Q: What does LAK on r²SCAN geometries give for an O atom (neighbours Ga at 1.86 Å (which has 3 O), Zn at 2.04 Å (5 O), Zn at 2.05 Å (4 O), Zn at 2.06 Å (5 O); 2.8 Å from the defect) at an O vacancy (charge +1; the missing O was bonded to 2 In and 1 Ga; nearest metals Ga at 1.8 Å, In at 2.4 Å, In at 3.0 Å, Zn at 3.1 Å and In at 3.4 Å) in InGaZnO₄ in a low-density amorphous state at 5.53 g/cm³ (remark: a learned potential made the glass; it may ionize in a larger cell; this form is never the stable one in HSE06)?
A: The local s spin magnetization inside the PAW sphere is 0.009 electrons and the p-projected spin density integrated over the atomic PAW sphere is 0.069 electrons.

Task: estimate the r²SCAN+rVV10 result for the reaction HfCl4 → HfCl3* + Cl* at a full inhibitor layer of butanethiol (bound by BuSH → C4H9S* + ½ H2; 5.7 per nm²), less one molecule per cell, on bare ruthenium(0001) (in-plane cell area 1.57 nm²).
Answer: reacting Hf···Cl separation at the transition state 4.36 Å, reacting Hf···Ru separation at the transition state 3.21 Å and reacting Cl···Ru separation at the transition state 2.38 Å

Q: What does r²SCAN+rVV10 give for a free-standing (111) film of 5 cation layers cut from monoclinic (P21/c) HfO2 (with 1 × (3 O replaced by 2 N) on each face per 49 Å² cell) (remark: not checked against measurements)?
A: The cation layer 1–2 spacing (surface layer = 1, avg. of both sides) is 2.737 Å and the cation layer 2–3 spacing (surface layer = 1, avg. of both sides) is 2.813 Å.

Q: What does r²SCAN+rVV10 with PBEsol's Born charges and ε∞ give for Hf-substituted rutile TiO₂ (2 Hf_Ti per 8-f.u. cell) (one quasi-random cell, stress-free, space group P1, the ideal rutile cell's axes a ≤ b, single domain at 0 K and fixed strain) (remark: this method missed its lab check; the cell is polar, so this may be a frozen ferroelectric's response; undoped rutile TiO2 comes out much too soft)?
A: The secant permittivity along c between ±1 MV/cm is 95.2, the electric polarisation induced by a 1 MV/cm field in the less polarisable sense of the c axis is 8.15 μC/cm², the volumetric energy density stored at a c-axis bias of 1 MV/cm of the stiffer polarity is 4.05 J/cm³, the dielectric polarization induced by a c-axis bias of 1 MV/cm of the softer polarity is 8.54 μC/cm² and the ESD at 1 MV/cm (along c, softer polarity) is 4.31 J/cm³.

Task: estimate the HSE06-D3(BJ)//r²SCAN+rVV10 result for the reaction O-H* + SiMe3(NMe2) → O-SiMe3* + HNMe2 (SiMe3(NMe2) = (dimethylamino)trimethylsilane) on OH-terminated α-cristobalite SiO₂(101) (single silanols, 4.9 OH/nm²) (in-plane cell area 1.63 nm²) (remark: not checked against measurements).
Answer: ΔE, separated reactants → adsorbed products -1.27 eV, ΔE_rxn (separated reactants → separated products) -1.00 eV and desorption energy E_des of the gas-phase product 0.28 eV

Q: What does r²SCAN give for Σ3 (111)[1-10] symmetric tilt grain boundary of CsCl-structured RuAl with substitutional Si on Ru sites (solute coverage 1.62 atoms/nm²)?
A: The minimum Si-Ru internuclear distance is 2.33 Å, the minimum Si-Al internuclear distance is 2.54 Å, the Bader partial charge on the Si solute is -0.48 e and the extra boundary-normal displacement of the grains compared with the clean boundary (positive = expansion) is 0.00 Å.

Q: What does HSE06 on r²SCAN geometries give for an O atom (bonded to 4 In; 3.52 Å from the defect) at an O vacancy (charge 0; the missing O was bonded to 4 In; nearest metals In at 2.0 Å, In at 2.0 Å, In at 2.4 Å, In at 2.7 Å and In at 4.0 Å) in amorphous In₂O₃ (a-In₂O₃) (remark: such values missed their lab check; a learned potential made the glass; it may ionize in a larger cell)?
A: The C_Q (e²qQ/h) of ¹⁷O is -2.53 MHz.

Task: estimate the r²SCAN+rVV10 result for the reaction Si-O + H2O → Si-OH + H-O of one molecule with one Si-O bond in OSG network (SiCOH) of composition Si₂₂C₂₂O₃₃H₆₆ with as many CH3 groups as silicon atoms (attack at the Si of one SiO3C1 unit, 1.63 Å bond taken as typical, leaving O shared by 2 Si with a bridging angle of 130°) (remark: not checked against measurements; the glass is a bond-switching model).
Answer: energy of the pre-reaction complex relative to the gas-phase molecule and the bare glass -0.45 eV

Q: What does r²SCAN+rVV10 give for the reaction NH3 → NH2* + H* (dissociative adsorption) on clean α-Al₂O₃(0001) surface (in-plane supercell area 1.37 nm²)?
A: The q_Bader of the reacting O atom at the TS is -1.60 e, the q_Bader of the reacting Al atom at the TS is 2.56 e, the q_Bader of the reacting N atom at the TS is -1.45 e and the q_Bader of the reacting H atom at the TS is 0.63 e.

Task: estimate the PBE0-D3(BJ)//ωB97X-D3(BJ) result for the gas-phase ion-pair formation e⁻ + CF3CH2 → CF3⁺ + CH2⁻ + e⁻ (parent molecule: 2,2,2-trifluoroethyl radical) (remark: not checked against measurements).
Answer: Eth (thermochemical, 0 K) 13.03 eV

Task: estimate the PBE0-D3(BJ)//ωB97X-D3(BJ) result for the gas-phase dissociative ionization e⁻ + PCl2(OiPr) → PCl(OiPr) + Cl⁺ + 2 e⁻ (remark: not checked against measurements).
Answer: Eth (thermochemical, 0 K) 16.51 eV

Task: estimate the ωB97M-V without VV10//ωB97X-D3(BJ) result for gaseous FeOBr2 (name: dibromooxoiron) (remark: not checked against measurements).
Answer: mean static electronic polarizability ⟨α⟩ 12.6 Å³

Q: What does r²SCAN + Boltzmann transport give for NiAs-type BiPt (space group P6₃/mmc) (remark: this method missed its lab check)?
A: The EMFP at 295 K, ∥ a (ρλ product / phonon-limited resistivity) is 8.83 nm, the electron mean free path in the c direction at 295 K, as the ρλ product over the electron-phonon resistivity is 8.28 nm, the current-weighted average electronic mean free path in the a direction at 295 K is 9.20 nm and the current-weighted electron mean free path along the c axis at 295 K is 9.38 nm.

Q: What does collision-limit rate theory on CCSD(T)//ωB97X-D3(BJ) give for the gas-phase ligand exchange MoOF4 + Al(CH3)2Cl → MoOClF3 + Al(CH3)2F (remark: not checked against measurements; no saddle was found, and the real rate may be far lower)?
A: The log10 of an upper bound on the high-pressure-limit rate coefficient in cm³ molecule⁻¹ s⁻¹ at 100 °C is -9.6, the log10 of an upper bound on the high-pressure-limit rate coefficient in cm³ molecule⁻¹ s⁻¹ at 200 °C is -9.5, the log10 of an upper bound on the high-pressure-limit rate coefficient in cm³ molecule⁻¹ s⁻¹ at 300 °C is -9.5 and the log10 of an upper bound on the high-pressure-limit rate coefficient in cm³ molecule⁻¹ s⁻¹ at 400 °C is -9.4.

Q: What does rev-vdW-DF2 give for MoO₂Br surface species on an MoSi₂(112) slab (tetragonal, Si-terminated) (remark: the surface itself rearranges)?
A: The adsorption-induced change in zero-point energy is 0.04 eV, the q_ads (Bader) is -1.77 e, the change in work function due to adsorption of one adsorbate per 1.24 nm² is 0.65 eV and the highest harmonic vibrational frequency of the adsorbate is 607 cm^-1.

Task: estimate the RPBE//rev-vdW-DF2 result for CH₃C(CH₂)NC/Ni(111) (remark: the same calculation in rev-vdW-DF2 missed its lab check).
Answer: formation energy relative to CH₄(g), NH₃(g) and H₂(g) 6.16 eV

Q: What does ωB97M-V/SMD//B3LYP-D4 give for the aqueous cleavage of the Si-O bond of Si(OH)-O at a corner of the prism Si6O9, on the edge between its two triangles, whose other corners bear H (a cluster model of SiO2) by F⁻ (3 additional explicit H₂O, etchant at 1 mol L⁻¹, associative reaction path) (remark: this method missed its lab check)?
A: The ΔGRC relative to isolated reactants (T = 25 °C) is 14.1 kJ/mol, the free energy of the Si–F bond-forming transition state TS1 relative to the isolated reactants at 25 °C is 38.2 kJ/mol, the ΔG of the adduct intermediate with respect to the separate reactants at 25 °C is 12.4 kJ/mol, the ΔG_TS2 relative to the free reactants (Si-O breaking, T = 25 °C) is 59.0 kJ/mol and the Gibbs free energy change from the separated reactants to the product complex at 25 °C is 17.2 kJ/mol.

Q: What does transition-state theory on r²SCAN+rVV10 give for the reaction C6H13S* + H2O → HexSH + OH* at a full inhibitor layer of hexanethiol (bound by HexSH → C6H13S* + ½ H2; 6.1 per nm²) on bare tungsten(110) (surface cell area 1.48 nm², p = 10 Pa) (remark: this method missed its lab check on layers' densities and losses; the reference surface relaxed to a lower form; with estimated vibrations)?
A: The Ea for desorption of the gaseous product (Arrhenius, 250 °C) is 1.75 eV, the log10 of the prefactor of desorption of the gaseous product in s⁻¹ at 250 °C is 20.6 and the lg(k_des/s⁻¹) for gaseous product desorption, T = 250 °C is 3.7.

Q: What does LAK + Landauer transport give for C at the Σ11 (113)[1-10] symmetric tilt grain boundary in fcc Cu (interstitial impurity, 3.14 impurity atoms per nm²) (remark: the same calculation in r2SCAN missed its lab check on pure metals' clean boundaries)?
A: The increase in resistance-area product over the clean boundary is 0.396 fΩ m², the resistance–area product (RA) is 0.463 fΩ m², the mean electron reflectivity is 34.3 % and the area-normalised Landauer conductance, G/A is 0.7424 ×10¹⁵ S/m².

Q: What does optB88-vdW//rev-vdW-DF2 give for the elementary step Al(Me-AMD)I* → Al(Me-AMD)* + I* over the Al–Ir-terminated (110) surface of IrAl (Me-amd: N,N'-dimethylacetamidinate) (remark: this method puts whole depositions too far uphill)?
A: The ΔE of reaction with adsorbates at infinite separation is -0.23 eV.

Task: estimate the r²SCAN+rVV10 result for Ta(NMe2)5 adsorbed on hydroxylated anatase TiO2(001), with 4.7 terminal OH per nm² (coverage 0.78 per nm², intact) (remark: the gap nearly closes, so it's sensitive to the cell and method; the real surface's reconstruction is left out; at best metastable, as a reacted form is lower in r2SCAN+rVV10).
Answer: substrate deformation energy E_def,sub 0.02 eV, adsorbate preparation energy 0.01 eV, interaction energy (E_int) of the distorted fragments, adsorbate and surface -0.91 eV and nonlocal dispersion component of E_ads -0.68 eV

Task: estimate the r²SCAN result for a free-standing 1.25 nm diameter [110] nanowire of NbP (space group I4₁md) (36-atom Nb₁₈P₁₈ repeat unit, axial transport at 300 K) (remark: not checked against measurements; partly reconstructed from the ideal cut; magnetic here, unlike the bulk, perhaps spuriously; functionals differ widely on its moments; its moments gain little, and may vanish with more k-points; the k-mesh may miscount a channel).
Answer: ballistic Landauer conductance at μ − EF = -0.2 eV 3.74 G₀, ballistic Landauer conductance at μ − EF = -0.1 eV 3.26 G₀, ballistic Landauer conductance at μ − EF = +0.1 eV 2.64 G₀ and ballistic Landauer conductance at μ − EF = +0.2 eV 3.24 G₀

Q: What does PBEsol on r²SCAN geometries give for an additional copper atom in the amorphous HfSiO₄ matrix (q = +1, EF = Eg/2 above the VBM, average of the lowest-energy sites of all cells) (remark: not checked against measurements; a learned potential made the glass)?
A: The E_sol (ref. bulk Cu) is 0.86 eV and the solution energy relative to an isolated Cu atom is -3.21 eV.

Task: estimate the rev-vdW-DF2 result for the reaction 3 Ir(CH2CHCH2)(CO)3(g) + 5/2 Si2H6(g) → Ir3Si5(s) + 3 CH3CHCH2(g) + 9 CO(g) + 6 H2(g) (remark: this method missed its lab check, putting depositions too far uphill).
Answer: ΔE_elec of reaction -1.93 eV, reaction Gibbs energy at 200 °C with all gaseous species at partial pressures of 1 bar -9.88 eV, reaction Gibbs energy at 300 °C with all gaseous species at partial pressures of 1 bar -11.43 eV and reaction Gibbs energy at 400 °C with all gaseous species at partial pressures of 1 bar -12.95 eV